| Compound | Method | R_sheet [Ω/sq] | Electrically active surface concentration [10¹⁹ cm⁻³] |
|---|---|---|---|
| 20 nm of Si with 5×10²⁰ cm⁻³ As on 1×10¹⁸ cm⁻³ B, after 0.003 s at 1250 °C with 5 times the interstitials | VASP (LDA) | 257 | 27.9 |
| 55 nm of silicon doped with phosphorus to 1×10²¹ cm⁻³ over a background boron concentration of 5×10¹⁸ cm⁻³ following a 0.001 s anneal at 1250 °C with 5 times the interstitial density | Our DFT code (PBEsol) | 81.8 | 42.6 |
| Si:P (20 nm, 4.6×10²⁰ cm⁻³) on Si:In (1×10¹⁸ cm⁻³) annealed for 0.035 s at 1200 °C | VASP (r2SCAN) with the Fermi model | 169 | 27.5 |